First-principles data

CaLaMnCrO6 [No. 7] was studied in r²SCAN+U, where its net magnetization equals 0.00 Bohr magnetons per atom. LaMn12 [I-4m2] was studied in r²SCAN, where its net magnetization equals 0.00 Bohr magnetons per atom. Within r²SCAN, UHg2 [No. 191] is found to have a net magnetization of 0.00 Bohr magnetons per atom. Within r²SCAN, Ti2IrZn [Cmcm] is found to have a net magnetization of 0.00 Bohr magnetons per atom.